Computed values

formula & symmetry & system & functional & remark & result \\
\hline
[Mn(C3H4N2)2(H2O)4]²⁺ dissolved in water & - & octahedral, sextet, ligand bound by 2 ring N, protonated at ring N ×2; ligand, in any protonation state: pyrazole & ωB97M-V/SMD//B3LYP-D4 with 12 explicit outer waters & - & total intrinsic atomic orbital charge on the outer waters 0.44 e \\
O-vacancy defect near the SiO2/Si0.25Ge0.75(001) interface, Si0.25Ge0.75 strain-free & - & at a depth of 5.6 Å in amorphous SiO2 from interface 2, 2-fold coordinated by Si & HISS & one site in one model; shallow levels aren't counted & stable charge across the gap of Si0.25Ge0.75 0.00 e \\
cubic zirconium nitride & Fm-3m & randomly distributed substitutional Mo on Zr sites, c = 2.9/100 per lattice site, or 6% relative to Zr sites only, static ions, directional average & r2SCAN + Kubo-Greenwood on PBEsol geometries & - & residual resistivity 27.2 μΩ cm; residual resistivity per defect concentration 9.4 μΩ cm per % of sites \\
elementary step *N2H4 → 2 *NH2 on Mo(110) in the presence of 12.5 preadsorbed CO species per nm² & - & surface cell area 1.12 nm² & harmonic transition-state theory on RPBE//rev-vdW-DF2 & - & log10 of the backward rate constant in s⁻¹ (300 °C, per site at unit coverages) -6.5 \\
bilayer of GaSe-type GaInSe2 (Se-Ga-In-Se from the bottom) on ZrSe2 in AbC BccB stacking & - & bottom-up stacking notation, uppercase anions, strained into a commensurate 1×1 cell & DFT (LDA) & not checked against measurements & energy relative to AbC AbbA stacking 32.49 meV per unit cell; interlayer spacing between the facing atomic planes 3.058 Å; electrostatic potential step (vacuum above minus below) -244.7 mV; interlayer shear mode of rigid layers 10.5 cm-1; interlayer breathing mode of rigid layers 28.6 cm-1 \\
cubic cobalt disilicide & Fm-3m & O bound to the Co vacancy, O in 2-fold Si coordination & DFT-r2SCAN & rough, from a coarse k-mesh & relaxation volume 4.5 Å³ \\
amorphous gallium-zinc oxide (1:5 Ga:Zn) & - & O atom (of a hydroxyl; neighbours Zn at 1.92 Å (which has 4 O), Zn at 2.07 Å (4 O), Zn at 2.09 Å (4 O); H at 0.997 Å; 1.0 Å from the defect) at interstitial H (charge +1; as a hydroxyl; nearest metals Zn at 2.3 Å, Zn at 2.4 Å, Zn at 2.5 Å, Zn at 2.7 Å and Zn at 3.0 Å) & r2SCAN with half a core hole & such values missed their lab check; a learned potential made the glass & shift of the onset of the O K-edge absorption (relative to the same atom without the defect) 2.09 eV; shift of the centroid of the O K-edge absorption (relative to the same atom without the defect) 1.72 eV \\
cubic rhodium aluminide & Pm-3m & vacancy-assisted Ti migration, Al-site substitutional–vacancy pair, vacancy also on the Al site & RPBE on r2SCAN geometries & the same calculation in r2SCAN missed its lab check & activation energy of diffusion at a fixed vacancy concentration 2.47 eV \\
regular Si–O bond near the a-HfO2/a-SiO2 interface (model 2) & - & 0.7 Å into the amorphous SiO2 from interface 1, total charge 0, reaction: Si-O + H2 → Si-H + H-O & DFT-r2SCAN & one path at one site in one model; an end point may not be fully relaxed; may include a change elsewhere in the stack; not checked against measurements & forward barrier 2.68 eV; reverse barrier 0.63 eV; reaction energy (final less initial state) 2.05 eV \\
α-cristobalite SiO2(101) with a single-silanol surface concentration of 4.9 × 10¹⁴ cm⁻² & - & reaction La-O-H* + SiH3(NiPr2) → La-O-SiH3* + HNiPr2 (next cycle's ligand exchange; following O-H* + LaCp3 → O-La(C5H5)2* + CpH and then O-La(C5H5)2* + H2O → O-La(C5H5)(OH)* + CpH and then O-La(C5H5)(OH)* + H2O → O-La(OH)2* + CpH; the grafted La is bonded to two O and two OH of the surface), 1.63 nm² supercell & HSE06-D3(BJ)//r2SCAN+rVV10 & r2SCAN+rVV10 missed its lab check on barriers; the reference surface relaxed to a lower form; the saddle may be that of another motion; the starting fragment isn't quite the equation's & activation barrier (largest rise from a minimum to a saddle) 0.15 eV; transition-state energy (relative to the separated reactants) -1.02 eV; reverse barrier (from the adsorbed products) 0.33 eV; overall barrier (largest rise from any state to a later one, desorption included) 0.83 eV \\
wurtzite AlN & P63mc & Zr on Al's site next to interstitial H, charge +1, spin 1/2, about Cs symmetry, nucleus: Zr with 5 N at 2.04 to 2.90 Å and 1 H at 2.09 Å, part of the defect, 2.09 Å from the atom with the most spin & DFT-HSE06 & this charge is never the stable one; the sign means little, as η is near 1 & quadrupole coupling eQVzz/h of ⁹¹Zr -24.9 MHz; field-gradient asymmetry η 0.93 \\
single Mn adatom at an A step (with a square microfacet) of Zn(0001) & - & - & transition-state theory on r2SCAN+rVV10 & this method missed its lab check on barriers; the adatom is metastable, as it's lower once it enters or rearranges the surface; only a scale, as the barrier is under 3 kT & rate per path of descending the step by a hop (400 °C) 5.8e+11 s⁻¹ \\
In-Ga-Zn oxide (amorphous, 4:2:3 metal atomic ratio) & - & H that isn't a hydroxyl's at an O vacancy holding one H (charge 0; with one electron trapped on metals) & DFT-r2SCAN & not checked against measurements; a learned potential made the glass; such forms are almost never the stable ones; most sites may ionize in a larger cell; some sites have a separate and much higher structure than the next lower charge's & isotropic ¹H hyperfine coupling (mean over 12 sites) 110 MHz; isotropic ¹H hyperfine coupling (lowest of 12 sites) 7.0 MHz; isotropic ¹H hyperfine coupling (highest of 12 sites) 383 MHz; scatter (1σ) of the isotropic ¹H hyperfine coupling (over 12 sites) 102 MHz \\
amorphous Y2Si2O7 & - & one Kr atom, at one cell's lowest site, centred 2.5 Å from the nearest atom of the undisturbed glass, closest contact Kr to O 2.76 Å & PBE0-D3(BJ) on r2SCAN+rVV10 geometries & not checked against measurements; a learned potential made the glass & solution energy (from the free gas, negative if bound) 0.73 eV \\
gaseous AlEt3 & - & name: triethylaluminium & G0W0@ωB97X-D3(BJ)//ωB97X-D3(BJ) & - & binding energy of occupied level 1 (counted from the highest, with levels of like energy grouped) 9.4 eV \\
In2O3 with an amorphous structure & - & In atom (bonded to 5 O; to 6 O without the defect; 2.20 Å from the defect) at an O vacancy (charge +2; the missing O was bonded to 3 In; nearest metals In at 2.1 Å, In at 2.2 Å, In at 2.4 Å, In at 2.8 Å and In at 3.3 Å) & DFT-r2SCAN & not checked against measurements; a learned potential made the glass; without the cell's charged background, about 0.2 eV higher per unit of positive charge; with the core hole its sign may differ & initial-state In 1s binding-energy shift (relative to its element's mean in the defect-free film) -0.09 eV; initial-state In 1s binding-energy shift (relative to the same atom without the defect) 0.48 eV \\
ZnInGaO4 & R3m & Sb on Zn's site, ordered model, charge +3 & PBEsol (partly with r2SCAN force constants) + T-matrix & not checked against measurements; the defect's scattering is probably a little low; a charged defect's resonance can depend on the cell's size; the real, disordered material conducts heat much less well & lowest resonant phonon-scattering frequency (sharp or broad, from the scattering phase shifts) 2.4 THz \\
the aqueous conversion of [Ca(C2H4NO2)(OH)(H2O)5] (capped trigonal prismatic, singlet, ligand bound by 1 carboxyl O) to [Ca(C2H4NO2)(OH)(H2O)4] (capped trigonal prismatic, singlet, ligand bound by 1 amine N and 1 carboxyl O) & - & balanced by liquid water; ligand, in any protonation state: glycinate & PBE0-D3(BJ)/SMD//B3LYP-D4 with no outer waters & not checked against measurements & standard Gibbs energy change at 25 °C -5.2 kJ/mol \\
BAs (F-43m) with 6.25% of the As atoms replaced by Se (2.3×10²¹ cm⁻³) & - & neutral dopants on a regular lattice, r2SCAN cell of the dopant-free crystal, SOC off & LAK on r2SCAN geometries & not checked against measurements & shift of the valence band edge on doping (aligned at the host's cores) -0.148 eV; spectral weight kept by the valence band edge 99 %; share of the valence band edge on Se 2.7 %; shift of the conduction band edge on doping (aligned at the host's cores) -0.171 eV; spectral weight kept by the conduction band edge 97 %; share of the conduction band edge on Se 7.6 % \\
excess boron atom in a-Ti37Al27C36 & - & in one cell, at the most stable site, with nearby atoms C 1.63, Ti 2.32, Ti 2.35, Ti 2.36, Ti 2.38, Ti 2.43, Ti 2.48 Å away, without zero-point energy & RPBE on rescaled r2SCAN geometries & not checked against measurements; a most stable site has a host atom moved to another place, and a lower one may have been missed; a learned potential made the glass & solution energy at the most stable site (per atom, from α-rhombohedral B) -0.80 eV \\
monoclinic ZrO2 & P21/c & Al on Zr's site next to interstitial H, charge -1, spin 1/2, about C1 symmetry, nucleus: Zr with 7 O at 2.03 to 2.31 Å, 3.92 Å from the atom with the most spin & DD-PBE0 on HSE06 geometries & hardly checked against measurements for such a metal; this charge is never the stable one; much of the isotropic part may be the PAW potential's error; the isotropic part is numerically unsure by about 3 MHz; the orbital term is left out, and may be large; the isotropic part lacks core polarization & isotropic ⁹¹Zr hyperfine coupling a 6.36 MHz \\
zinc-blende gallium phosphide & F-43m & Ti incorporated on the Ga sublattice (TiGa), charge -1, spin 1, about Td symmetry, nucleus: Ga with 4 P at 2.35 to 2.36 Å, 7.72 Å from the atom with the most spin, mean of 12 alike & PBEsol on HSE06 geometries & - & net spin on the atom (in its Voronoi cell) 0.002 electrons \\
bare Si(111), with adatoms and rest atoms (2×2) & - & C atom (in CH3; bonded to 3 H, and to Si of the surface; one of 2 alike) of reacted InMe3 (split into CH3In (on Si) and 2 × CH3 (on Si)), coverage 0.65 per nm² & PBEsol ΔSCF on r2SCAN+rVV10 geometries & its lab check passed, but had no case like this; the real surface's full reconstruction is left out; other products may be lower & core-level C 1s binding energy (from the vacuum level of the adsorbate-free surface, calibrated to one measured line) 288.70 eV \\
bare W(110) & - & ordered monolayer of the carboxylic acid C12H25NO2 (R-COOH → RCOO* + ½ H2, R = 11-aminoundecyl), 3.54 molecules per nm², 1 per cell & rev-vdW-DF2 & this kind of calculation missed its lab check; a carboxylate has bent over, and binds through its carbon too & monolayer thickness (from the uncoated surface's top atom to the molecules', not counting H) 11.4 Å \\